Calculated properties

Ca4MgTe4S (Immm) / GGA-PBEsol / hole effective mass m_h* harmonically averaged over directions 0.573 mₑ / Hill shear modulus 27.48 GPa / Hill-averaged Young's modulus 68.38 GPa / largest normal-mode wavenumber at the simulation cell's Brillouin-zone center 265.8 cm-1 / polycrystalline Poisson's ratio ν (Hill average) 0.244 / polycrystalline P-wave velocity 4.381 km/s
monoclinic nickel(II) pyrovanadate (C2/m, monoclinic) / GGA-PBEsol (remark: doubtful) / hole effective mass m_h* harmonically averaged over directions 0.966 mₑ
rhombohedral HfSHBr (R3m, rhombohedral), isolated sheet, thickness of 2 layers / GGA-PBEsol / hole effective mass m_h* harmonically averaged over directions 0.560 mₑ
rhombohedral aluminum trichloride (R-3, rhombohedral), isolated sheet, thickness of 3 layers / optB88-vdW (remark: doubtful) / hole effective mass m_h* harmonically averaged over directions 1.946 mₑ
monoclinic Mg3ZnCd2Se3Te3 (Cm, monoclinic) / GGA-PBEsol / hole effective mass m_h* harmonically averaged over directions 0.245 mₑ / Hill shear modulus 15.36 GPa / Hill-averaged Young's modulus 41.33 GPa / largest normal-mode wavenumber at the simulation cell's Brillouin-zone center 260.6 cm-1 / formation energy referenced to the R3m phases of MgCdSeTe and MgZnSeTe -1.537 meV atom⁻¹ / polycrystalline Poisson's ratio ν (Hill average) 0.346
CaHF (Pmc21) / GGA-PBEsol (remark: doubtful) / hole effective mass m_h* harmonically averaged over directions 4.202 mₑ
CsAg2Br2Cl (Ama2) / GGA-PBEsol / hole effective mass m_h* harmonically averaged over directions 1.286 mₑ / formation energy referenced to the Cmcm phases of CsAg2Br3 and CsAg2Cl3 -0.152 meV atom⁻¹
monoclinic Lu2TaNbO8 (C2, monoclinic) / GGA-PBEsol / hole effective mass m_h* harmonically averaged over directions 1.752 mₑ / formation energy referenced to the C2/c phases of LuTaO4 and LuNbO4 0.081 meV atom⁻¹
CsNa2TaSeS3 (Cm) / GGA-PBEsol / hole effective mass m_h* harmonically averaged over directions 1.310 mₑ / Hill shear modulus 7.21 GPa / Hill-averaged Young's modulus 19.25 GPa / largest normal-mode wavenumber at the simulation cell's Brillouin-zone center 424.2 cm-1 / formation energy referenced to the I-42m phases of CsNa2TaS4 and CsNa2TaSe4 -1.332 meV atom⁻¹ / polycrystalline Poisson's ratio ν (Hill average) 0.335
cubic Ba6TiO8 (Fm-3m, cubic) / r²SCAN (remark: doubtful: two programs disagree under PBEsol) / hole effective mass m_h* harmonically averaged over directions 1.071 mₑ
Tl2SnF2Br3Cl (Cm) / r2SCAN+rVV10 / hole effective mass m_h* harmonically averaged over directions 0.836 mₑ / formation energy referenced to the C2/m phases of Tl2SnF2Cl4 and Tl2SnF2Br4 0.086 meV atom⁻¹
orthorhombic InAlS3 (Cmc21, orthorhombic) / DFT-LDA / hole effective mass m_h* harmonically averaged over directions 0.972 mₑ